First-principles data

HSEsol gives full-Heusler NbFe2Al (remark: doubtful: the step to a band edge, which was taken from another method's bands, may not hold here) a theoretical minimum vertical band gap of 1.666 eV.